{"compound": "boron monophosphide", "system": "thin film exposing the (110) face, about 10 Å thick, with N for the outermost P", "method": "DFT-PBEsol", "ionization energy [eV]": 4.91}
{"compound": "YScAlN3", "space_group": "P3m1", "system": "(11-20) surface, 8.0 Å film", "method": "DFT-PBEsol", "ionization energy [eV]": 3.21}